Computed values

According to r2SCAN, for its lowest face, rhombohedral PtRu3 (R-3m, no. 166) has a surface energy of 1.23 J m-2 and a work function of 5.33 eV.

At the r2SCAN+U level, orthorhombic Ga2Ba2O5 (Imma, no. 74) shows an atomic volume of 14.4 Å3/atom.